Simulation summary

r²SCAN+rVV10 run on ZrSiO4(100) [I4_1/amd] with a CaSO4(001) [Cmcm] overlayer finished: separation work = 0.635 J/m^2, shortest interatomic distance across the interface = 2.31 Å, interfacial dipole shift = 0.113 eV
r²SCAN run on amorphous MgZrO3 on top of 4H-SiC (remark: a learned potential made the glass) finished: density ρ of the insulating film = 4.39 g/cm3, optical permittivity of the dielectric = 3.79
r²SCAN+rVV10 run on SiO2(100) [I-42d] with a KTbS2(10-14) [R-3m] overlayer finished: separation work = 0.482 J/m^2, shortest interatomic distance across the interface = 2.13 Å, interfacial dipole shift = -1.72 eV
r²SCAN+rVV10 with HSE06 band edges run on PdCu3(100) [Pm-3m]/CuI(100) [F-43m] interface, fit 2 (remark: this method failed a lab check: a barrier's change between two metals on one substrate) finished: n-type SBH = 2.01 eV, p-type SBH = 0.542 eV